Calculated properties

| Crystal | System | Functional | Remark | Net Ru growth per cycle (100 °C) [atoms/nm²] |
|---|---|---|---|---|
| thermal ALD of Ru on Ru(0001) using RuCl4 and Si2H6 | doses: 10 Pa for 2 s then 100 Pa for 10 s, with 5 s purges | a mean-field microkinetic model on rev-vdW-DF2 (worse than guessing on published processes) | this model missed its lab check; some by-products' volatility is assumed; by-products leave only because the model's crowding weakens their binding; self-limited growth, with solid Ru2Si3 favoured | 4.5 |